r2SCAN+rVV10 gives TlAtCl4 (Fddd, No. 70) a mean atomic volume of 32.6 Å3/atom.

DFT (r2SCAN) predicts that La3CuAu (Cmcm) has a mean atomic volume of 28.4 Å3/atom.

r2SCAN+rVV10 gives Na5BaCl7 (sodium barium chloride) (Cmcm, No. 63) a mean atomic volume of 23.7 Å3/atom.

DFT (r2SCAN) gives BiGaO4 (Cmmm) a mean atomic volume of 11.8 Å3/atom.

DFT (r2SCAN) gives Mg3HfPd4 (I4/mmm) a mean atomic volume of 16.5 Å3/atom.

DFT (r2SCAN) gives Ba8Ni6N7 (barium nickel nitride) (C2/c, No. 15) a mean atomic volume of 21.6 Å3/atom.

r2SCAN+U+rVV10 predicts that Cu2PuCl6 (P21/c) has a mean atomic volume of 23.9 Å3/atom.

DFT (r2SCAN) predicts that intermetallic MgIrGa2 (P21/c, No. 14) has a mean atomic volume of 16.5 Å3/atom.